Simulation summary

Compound; Case; Functional; Remark; Result
Pca2_1 Hf0.5Zr0.5O2(001) ferroelectric capacitor with RuAl(110) top and bottom electrodes in short circuit; 8 cation planes thick, ordered alloy, CsCl-type RuAl strained to fit the film, abrupt single-domain model, polarization counted from cubic fluorite, with 1/2 O removed and 1/2 N added for each outermost cation at its top interface, polarized away from the top interface; PBEsol with a finer k-mesh on r2SCAN+rVV10 geometries; "not checked against measurements; includes any change in the interface's reconstruction"; energy change from the stoichiometric interface (relative to O2 and N2 at 0 K, uncorrected) 2.30 eV per O replaced
a shorted capacitor of polar (Pca21) Hf0.5Zr0.5O2 (001) between Ti-ended TiN(111) electrodes; 8 cation planes thick, ordered alloy, rock-salt TiN strained to fit the film, abrupt single-domain model, polarization counted from cubic fluorite, with 1/2 O removed and 1/2 F added for each outermost cation at its top interface, polarized toward the top interface; LDA on r2SCAN+rVV10 geometries; "not checked against measurements; the reference film became distorted at an interface; includes any change in the interface's reconstruction"; energy change from the stoichiometric interface (relative to O2 and F2 at 0 K, uncorrected) 0.90 eV per O replaced